Simulation summary

Crystal	Space group	Case	Functional	Remark	Result
zinc-blende gallium monoarsenide	-	+3% biaxial strain in the (001) plane	r2SCAN meta-GGA	-	ΔE vs. the undeformed cell 14.69 meV atom⁻¹; average in-plane stress (σxx + σyy)/2 (tensile > 0) 3.309 GPa
Cu2SnS3	Cc	+2.4% biaxial strain in the (001) plane, other dimensions held	SevenNet-0 (machine-learned potential)	-	ΔE vs. the undeformed cell 9.679 meV atom⁻¹; average in-plane stress (σxx + σyy)/2 (tensile > 0) 2.982 GPa
Au₂AgSn	P6̄m2	-2% biaxial strain in the (0001) plane	PET-OMAD-S (machine-learned potential)	-	ΔE vs. the undeformed cell 4.804 meV atom⁻¹; average in-plane stress (σxx + σyy)/2 (tensile > 0) -1.845 GPa
ordered Sn₀.₀₆₂₅Ge₀.₃₁₂₅Si₀.₆₂₅	P1	-3.6% uniaxial strain along [010], other dimensions held	GFN1-xTB (tight binding)	-	ΔE vs. the undeformed cell 13.73 meV atom⁻¹; uniaxial stress (tension positive) -5.383 GPa
orthorhombic lanthanum scandium oxide	Pnma	-2.4% biaxial strain in the (001) plane	DFT (PBE)	-	ΔE vs. the undeformed cell 13.31 meV atom⁻¹; average in-plane stress (σxx + σyy)/2 (tensile > 0) -6.618 GPa
Sc₃InO₆	R3	-3.6% uniaxial strain along [0001], other dimensions held	DFT (PBE)	doubtful	ΔE vs. the undeformed cell 12.52 meV atom⁻¹
LaGaAs	I4̄m2	-3% biaxial strain in the (100) plane	DFT (PBEsol)	doubtful	ΔE vs. the undeformed cell 12.67 meV atom⁻¹
MnPt₂CoB₂	Cm	+2.4% biaxial strain in the (001) plane	SevenNet-l3i5 (machine-learned potential)	-	ΔE vs. the undeformed cell 11.98 meV atom⁻¹; average in-plane stress (σxx + σyy)/2 (tensile > 0) 6.846 GPa